DFT results

## Ge2Nb2V in No. 127
PBEsol results
calculated density: 8.14 g cm⁻³
ΔE vs. competing phases: 92 meV per atom
electronic DOS g(EF): 0.71 per eV per atom

## GeOs4Si3 in No. 123
PBEsol results
calculated density: 14.73 g cm⁻³
ΔE vs. competing phases: 62 meV per atom
electronic DOS g(EF): 0.18 per eV per atom

## Cs5RbIn2Bi2As2 in C2
r2SCAN+rVV10 results
calculated density: 4.96 g cm⁻³
cohesive energy: 2.34 eV atom⁻¹

## AlSb in No. 113
r2SCAN+rVV10 results
calculated density: 4.03 g cm⁻³
ΔE vs. competing phases: 174 meV per atom
cohesive energy: 3.33 eV atom⁻¹
experiment: AlSb (F-43m): cohesive energy 652 kJ/mol (heats of formation); AlSb (sphalerite, F-43m): density 4.218 g/cm³

## I2Pt in No. 229
r2SCAN results
calculated density: 6.55 g cm⁻³
ΔE vs. competing phases: 99 meV per atom
cohesive energy: 2.84 eV atom⁻¹
experiment: I2Pt (P21/c): density 7.65 g/cm³; I2Pt (phase not stated): cohesive energy 2.87 eV per atom (heats of formation)

## AgN4O2Pa3 in No. 166
r2SCAN results
calculated density: 9.92 g cm⁻³
ΔE vs. competing phases: 114 meV per atom
cohesive energy: 6.90 eV atom⁻¹

## Ca2NNa5 in No. 166
r2SCAN results
calculated density: 1.38 g cm⁻³
ΔE vs. competing phases: 6 meV per atom
cohesive energy: 2.12 eV atom⁻¹
electronic DOS g(EF): 0.37 per eV per atom

## BaO7P2Pd in No. 15
r2SCAN+rVV10 results
calculated density: 4.49 g cm⁻³
ΔE vs. competing phases: 49 meV per atom
cohesive energy: 5.42 eV atom⁻¹

## Pb4MgSe5 in I4/m
r2SCAN+rVV10 results
calculated density: 7.55 g cm⁻³
ΔE vs. competing phases: 34 meV per atom
cohesive energy: 3.56 eV atom⁻¹

## BiMgRh in No. 46
r2SCAN+rVV10 results
calculated density: 9.32 g cm⁻³
ΔE vs. competing phases: 42 meV per atom
cohesive energy: 3.72 eV atom⁻¹
electronic DOS g(EF): 0.42 per eV per atom

## GeSc5Se5 in No. 12
r2SCAN results
calculated density: 4.73 g cm⁻³
ΔE vs. competing phases: -18 meV per atom
cohesive energy: 5.12 eV atom⁻¹
electronic DOS g(EF): 0.23 per eV per atom

## Ag2CaTe2 in No. 164
r2SCAN+rVV10 results
calculated density: 6.28 g cm⁻³
ΔE vs. competing phases: 23 meV per atom
cohesive energy: 3.51 eV atom⁻¹

## Cd2SSe7Si3 in No. 8
r2SCAN results
calculated density: 3.92 g cm⁻³
ΔE vs. competing phases: 31 meV per atom
cohesive energy: 3.43 eV atom⁻¹

## Na2O in No. 225
r2SCAN results
calculated density: 2.48 g cm⁻³
ΔE vs. competing phases: -383 meV per atom
cohesive energy: 3.02 eV atom⁻¹
experiment: density 2.395 g/cm³, cohesive energy 879.04 kJ/mol (atomization enthalpy from thermochemical formation enthalpies)

## Ba5Rh2Pd2Ge4H5F in I-4m2
PBEsol results
calculated density: 6.17 g cm⁻³
electronic DOS g(EF): 0.34 per eV per atom

## MgN17Sc4Ti11 in No. 1
r2SCAN results
calculated density: 4.81 g cm⁻³
ΔE vs. competing phases: 18 meV per atom
cohesive energy: 6.47 eV atom⁻¹
electronic DOS g(EF): 0.24 per eV per atom

## Bi3In5 in No. 140
r2SCAN+rVV10 results
calculated density: 8.85 g cm⁻³
ΔE vs. competing phases: 54 meV per atom
cohesive energy: 2.58 eV atom⁻¹
electronic DOS g(EF): 0.49 per eV per atom

## Al5GaTe9 in No. 8
r2SCAN results
calculated density: 4.58 g cm⁻³
ΔE vs. competing phases: 17 meV per atom
cohesive energy: 3.27 eV atom⁻¹

## Pt3RhW2 in No. 25
r2SCAN results
calculated density: 19.55 g cm⁻³
ΔE vs. competing phases: -8 meV per atom
cohesive energy: 6.74 eV atom⁻¹
electronic DOS g(EF): 0.48 per eV per atom

## Mn2NSe in No. 122
r2SCAN results
calculated density: 5.11 g cm⁻³
ΔE vs. competing phases: 178 meV per atom
cohesive energy: 4.03 eV atom⁻¹
electronic DOS g(EF): 0.34 per eV per atom

## Al2GaInSb4 in No. 82
r2SCAN+rVV10 results
calculated density: 4.98 g cm⁻³
ΔE vs. competing phases: 7 meV per atom
cohesive energy: 3.26 eV atom⁻¹

## AlF6KTl2 in No. 225
r2SCAN+rVV10 results
calculated density: 6.17 g cm⁻³
ΔE vs. competing phases: -7 meV per atom
cohesive energy: 4.47 eV atom⁻¹

## Bi3Pb in No. 166
r2SCAN+D4 results
calculated density: 9.95 g cm⁻³
ΔE vs. competing phases: 27 meV per atom
electronic DOS g(EF): 0.42 per eV per atom

## perovskite CaH3Ni
r2SCAN results
calculated density: 3.94 g cm⁻³
ΔE vs. competing phases: -23 meV per atom
electronic DOS g(EF): 0.16 per eV per atom

## Al4Ca3Mg2P2Si4 in No. 164
r2SCAN results
calculated density: 2.35 g cm⁻³
ΔE vs. competing phases: 3 meV per atom
cohesive energy: 3.91 eV atom⁻¹
electronic DOS g(EF): 0.05 per eV per atom

## Ag in No. 20
r2SCAN results
calculated density: 10.24 g cm⁻³
ΔE vs. competing phases: 32 meV per atom
cohesive energy: 2.84 eV atom⁻¹
electronic DOS g(EF): 0.26 per eV per atom
experiment: Ag (Fm-3m): cohesive energy 284 kJ/mol; Ag (cubic close-packed, Fm-3m): density 10.5 g/cm³

## Au21Pt4Sb4Sc25Sn21 in No. 160
r2SCAN+rVV10 results
calculated density: 9.03 g cm⁻³
ΔE vs. competing phases: 7 meV per atom
cohesive energy: 4.84 eV atom⁻¹

## B5NiV3 in No. 63
PBEsol results
calculated density: 5.96 g cm⁻³
ΔE vs. competing phases: 34 meV per atom
electronic DOS g(EF): 0.43 per eV per atom

## As2Ga2Ge2Mg in No. 166
r2SCAN+rVV10 results
calculated density: 5.08 g cm⁻³
ΔE vs. competing phases: 50 meV per atom
cohesive energy: 3.46 eV atom⁻¹
electronic DOS g(EF): 0.06 per eV per atom

## IrSiTa in No. 216
r2SCAN+rVV10 results
calculated density: 12.95 g cm⁻³
ΔE vs. competing phases: 78 meV per atom
cohesive energy: 7.72 eV atom⁻¹

## O6Pb2TiZr in No. 38
r2SCAN results
calculated density: 7.81 g cm⁻³
ΔE vs. competing phases: 29 meV per atom
cohesive energy: 5.92 eV atom⁻¹

## GeSi7Ta4 in No. 5
PBEsol results
calculated density: 9.44 g cm⁻³
ΔE vs. competing phases: 47 meV per atom
electronic DOS g(EF): 0.32 per eV per atom